Simulation summary

Calculations on Ga₄Mn (Im3̄m) (applied [110]–[001] shear of +1.5%) with r2SCAN (remark: not the ground state) yield an average nearest-neighbour interatomic distance of 2.399 angstrom, a shortest Ga nearest-neighbour distance of 2.385 angstrom and a distance from gallium to the furthest atom in its first coordination sphere of 2.419 angstrom. Calculations on BeCaAsH (P3m1) (cell parameters taken from CaBePH) with HSE06 yield an average nearest-neighbour interatomic distance of 1.838 angstrom and an average As-site bond length (3 nearest neighbors) of 2.229 angstrom. Calculations on V₂Ca₃O₈ (C2/m) (-2.25% uniaxial deformation along [010], cell otherwise fixed) with r2SCAN yield an average nearest-neighbour interatomic distance of 1.840 angstrom, a shortest V nearest-neighbour distance of 1.685 angstrom and a distance from vanadium to the furthest atom in its first coordination sphere of 1.731 angstrom. Calculations on Zn₃Mn₂MgS₂Se₄ (Cm) (cell parameters taken from MgZn₃Cd₂S₂Se₄) with r2SCAN yield an average nearest-neighbour interatomic distance of 2.459 angstrom and an average Mn-site bond length (4 nearest neighbors) of 2.541 angstrom. Calculations on VTiO₄ (I4₁md) (+2% uniaxial deformation along [100], cell otherwise fixed) with r2SCAN yield an average nearest-neighbour interatomic distance of 1.855 angstrom, a shortest V nearest-neighbour distance of 1.820 angstrom and a distance from vanadium to the furthest atom in its first coordination sphere of 2.056 angstrom. With r2SCAN, we obtain for AgPdSrAsSb (P4/nmm) (cell parameters taken from SrPdCuAsSb) an average nearest-neighbour interatomic distance of 2.741 angstrom and an average Ag-site bond length (5 nearest neighbors) of 2.576 angstrom. Calculations on MnCdS₂ (Cm) (+1% biaxial strain parallel to (100), zero out-of-plane strain) with PBEsol yield an average nearest-neighbour interatomic distance of 2.406 angstrom, a shortest Cd nearest-neighbour distance of 2.511 angstrom and a distance from cadmium to the furthest atom in its first coordination sphere of 2.541 angstrom. With PBEsol, we obtain for Fe2GaC (P-6m2) (-3% biaxial strain in the (10-10) plane, other dimensions held) an average nearest-neighbour interatomic distance of 2.024 angstrom, a shortest Ga nearest-neighbour distance of 2.488 angstrom and a distance from gallium to the furthest atom in its first coordination sphere of 2.820 angstrom. With PBEsol, we obtain for hexagonal Mn₅Ge₃ (+2.4% biaxial strain parallel to (0001), zero out-of-plane strain) an average nearest-neighbour interatomic distance of 2.463 angstrom, a shortest Mn nearest-neighbour distance of 2.442 angstrom and a distance from manganese to the furthest atom in its first coordination sphere of 3.077 angstrom. With r2SCAN, we obtain for Ga₃B₄N₆As (R3m) (cell parameters taken from Al₃B₄N₆As) an average nearest-neighbour interatomic distance of 1.652 angstrom and a mean first-shell distance ⟨R⟩ for the Ga site of 1.869 angstrom. With PBEsol, we obtain for a two-dimensional (2D) nanosheet of SnGeAs₄Se₈ an average nearest-neighbour interatomic distance of 2.617 angstrom, a thickness between the outermost atoms of 10.03 angstrom, a lattice parameter a of 3.814 angstrom, a cell length b of 6.616 angstrom and an average As-site bond length (6 nearest neighbors) of 2.712 angstrom. With HSE06, we obtain for ZnAl4Sb4S (R3m) (on the lattice of ZnAl4As4S) an average nearest-neighbour interatomic distance of 2.402 angstrom and an average Sb-site bond length (4 nearest neighbors) of 2.477 angstrom. Calculations on Pb3Si3N8 (P-6) (on the lattice of Ge3Si3N8) with r2SCAN yield an average nearest-neighbour interatomic distance of 1.790 angstrom and an average Pb-site bond length (4 nearest neighbors) of 2.089 angstrom. With r2SCAN, we obtain for InAu₆Sb (Pmm2) (+3% uniaxial deformation along [100], cell otherwise fixed) an average nearest-neighbour interatomic distance of 2.894 angstrom, a shortest Sb nearest-neighbour distance of 2.853 angstrom and a distance from antimony to the furthest atom in its first coordination sphere of 3.123 angstrom. With HSE06+D3, we obtain for Sc₂CI₂ (P3̄m1) (-1.5% biaxial strain parallel to (0001), zero out-of-plane strain) an average nearest-neighbour interatomic distance of 2.594 angstrom, a shortest Sc nearest-neighbour distance of 2.381 angstrom and a distance from scandium to the furthest atom in its first coordination sphere of 2.381 angstrom. With r2SCAN, we obtain for Ni₃FeTi₄ (P4/mmm) (cell parameters taken from Ti₄FePd₃) an average nearest-neighbour interatomic distance of 2.679 angstrom and an average Ni-site bond length (12 nearest neighbors) of 2.789 angstrom. With r2SCAN, we obtain for Cd₂PbS₃ (C2/c) (cell parameters taken from PbCd₂Se₃) an average nearest-neighbour interatomic distance of 2.796 angstrom and an average S-site bond length (6 nearest neighbors) of 2.932 angstrom. With r2SCAN, we obtain for Al₃Ni (Pmmm) (-2.4% biaxial strain parallel to (010), zero out-of-plane strain) an average nearest-neighbour interatomic distance of 2.573 angstrom, a shortest Ni nearest-neighbour distance of 2.588 angstrom and a distance from nickel to the furthest atom in its first coordination sphere of 2.699 angstrom. Calculations on Ga₄Ru₅Mn (P4/mmm) (cell parameters taken from MnCo₅Ga₄) with PBEsol yield an average nearest-neighbour interatomic distance of 2.446 angstrom and a mean first-shell distance ⟨R⟩ for the Ru site of 2.541 angstrom. With PBEsol, we obtain for BiAgCs₂Br₆ double perovskite (+3% biaxial strain parallel to (111), zero out-of-plane strain) an average nearest-neighbour interatomic distance of 3.066 angstrom, a shortest Br nearest-neighbour distance of 2.828 angstrom and a distance from bromine to the furthest atom in its first coordination sphere of 2.878 angstrom. With r2SCAN, we obtain for MoRu8 (I4/mmm) an average nearest-neighbour interatomic distance of 2.675 angstrom, a lattice parameter a of 8.092 angstrom, a cell length c of 3.805 angstrom and an average Ru-site bond length (12 nearest neighbors) of 2.693 angstrom. With r2SCAN, we obtain for AlIr₂Sc (Fm3̄m) (cell parameters taken from ScIr₂Cd) an average nearest-neighbour interatomic distance of 2.785 angstrom and an average Al-site bond length (8 nearest neighbors) of 2.785 angstrom. Calculations on WBa₂O₅ (Pnma) (applied [001]–[100] shear of +1.5%) with HSE06 yield an average nearest-neighbour interatomic distance of 2.087 angstrom, a shortest Ba nearest-neighbour distance of 2.589 angstrom and a distance from barium to the furthest atom in its first coordination sphere of 3.004 angstrom. Calculations on SnHfSe₄ (P3̄m1) (+2% biaxial strain parallel to (0001), zero out-of-plane strain) with r2SCAN+D3(BJ) yield an average nearest-neighbour interatomic distance of 2.706 angstrom, a shortest Sn nearest-neighbour distance of 2.723 angstrom and a distance from tin to the furthest atom in its first coordination sphere of 2.723 angstrom.